With SevenNet-l3i5 (machine-learned potential), we obtain for InAlSb2 in Pmn21 (-0.75% biaxial strain in the (100) plane) an E_strain of 0.753 meV/atom and an avg. in-plane stress (+ = tension) of -0.484 GPa.